## La4PdNi (space group P4/mcc), neutral La interstitial, 24-atom cell, from the pure elements
PET-OMat-S (machine-learned potential) results
defect formation energy: 1.3 eV

## CaCuSn (space group P31m), neutral Sn vacancy, 27-atom cell, from the pure elements
optPBE-vdW results
remark: doubtful: it includes the strain energy of another functional's geometry
defect formation energy: 1.6 eV